{"compound": "Rb4NaNp3O12 (rubidium sodium neptunium oxide)", "space_group": "No. 139", "method": "r2SCAN+U", "max. atomic-sphere spin moment m_s [μB]": 0.91, "splitting between spin-up and spin-down bands averaged over the top 1 eV of filled states [eV]": 0.022, "mean spin-splitting energy over the first 1 eV of the unoccupied bands [eV]": 0.016, "min E(other magnetic orders) − min E(altermagnetic orders) [meV per magnetic atom]": 0.1}
{"compound": "double perovskite La2ZnMnO6", "method": "r2SCAN+U", "max. atomic-sphere spin moment m_s [μB]": 2.62, "min E(other magnetic orders) − min E(altermagnetic orders) [meV per magnetic atom]": -1.3}
{"compound": "Y2MnC2 (yttrium manganese carbide)", "space_group": "No. 62", "method": "r2SCAN", "max. atomic-sphere spin moment m_s [μB]": 1.11}
{"compound": "intermetallic MnPd4Pt", "space_group": "No. 10", "method": "r2SCAN", "max. atomic-sphere spin moment m_s [μB]": 4.13}
{"compound": "VO(SeO4)", "space_group": "No. 15", "method": "r2SCAN", "max. atomic-sphere spin moment m_s [μB]": 0.78, "min E(other magnetic orders) − min E(altermagnetic orders) [meV per magnetic atom]": -2.7}
{"compound": "KCdRuCl6 (potassium cadmium ruthenium chloride)", "space_group": "No. 149", "method": "r2SCAN+rVV10", "max. atomic-sphere spin moment m_s [μB]": 0.73}
{"compound": "BiRuO4 (bismuth ruthenium oxide)", "space_group": "No. 63", "method": "r2SCAN", "max. atomic-sphere spin moment m_s [μB]": 1.13}
{"compound": "intermetallic Fe3RuIr12", "space_group": "No. 123", "method": "r2SCAN", "max. atomic-sphere spin moment m_s [μB]": 3.26}
{"compound": "FeCH3PO3·H2O", "space_group": "No. 4", "method": "r2SCAN+rVV10", "max. atomic-sphere spin moment m_s [μB]": 3.37, "splitting between spin-up and spin-down bands averaged over the top 1 eV of filled states [eV]": 0.004, "mean spin-splitting energy over the first 1 eV of the unoccupied bands [eV]": 0.005}
{"compound": "MnInGaBr4", "space_group": "P21/m", "method": "r2SCAN+U+rVV10", "max. atomic-sphere spin moment m_s [μB]": 4.39}
{"compound": "HfTi4Bi", "space_group": "C2/m", "method": "r2SCAN", "max. atomic-sphere spin moment m_s [μB]": 0.83}
{"compound": "CePdBi", "space_group": "F-43m", "method": "r2SCAN+rVV10", "max. atomic-sphere spin moment m_s [μB]": 0.98}